Compound, Space group, Functional, Enthalpy of formation [eV per atom], lab value
Th3Si2, P4/mbm, HSEsol, -0.78, "formation enthalpy -279.6 kJ/mol, or -0.5796 eV/atom (298 K)"